First-principles data

compound & system & theory & remark & E$_{t}$ − E$_{v}$ (+3/+2), ZnO [eV] \\
\hline
O vacancy with added 2 H near the interface of amorphous Al2O3 on ZnO(11-20) & 0.5 Å deep in ZnO, measured from interface 1 & HSE06 & one site in one model; a metastable level; the passivant doesn't stay bonded at the defect; this method missed its lab check & 0.62 \\